DFT results

| compound | symmetry | functional | highest principal lattice thermal conductivity (LTC) at room temperature from an r2SCAN phonon BTE calculation [W/(m·K)] |
|---|---|---|---|
| scandium disilicate | P2₁/c, no. 14 | r²SCAN | 8.84 |